Simulation summary

Si(001)-(2×1):H, reaction GeH3(g) + H* → GeH4(g) (abstraction by a radical) at a surface Si atom, cell area 2.36 nm² by RPBE//r2SCAN+rVV10 (remark: r2SCAN+rVV10 missed its lab check on barriers; a barrierless path may exist) => activation barrier (from the adsorbed state) -0.04 eV, transition-state energy (relative to the separated reactants) 0.14 eV, reverse barrier (from the adsorbed products) 0.32 eV, overall barrier (largest rise from any state to a later one, desorption included) 0.18 eV
amorphous SiO2 with 1.4 free OH per nm², etch step (*O)3Si(OH) + HF(g) → (*O)2SiF(OH) + *OH (HF breaking the Si-O back bond, with a neighbouring group of the surface as the proton's relay), at the Si that starts bonded to O at 1.62, O at 1.63, O at 1.65 and O at 1.66 Å, whose 1.63 Å bond breaks, 1.45 nm² cell by HSE06-D3(BJ)//r2SCAN+rVV10 with a ωB97M-V cluster correction (remark: r2SCAN+rVV10 missed its lab check on barriers; one patch of a glass that a learned potential made; one site of one small amorphous model; other bonds change too; the surface is metastable, as it has a lower form) => activation barrier (from the adsorbed state) 1.45 eV, transition-state energy (relative to the separated reactants) 1.09 eV, reverse barrier 2.45 eV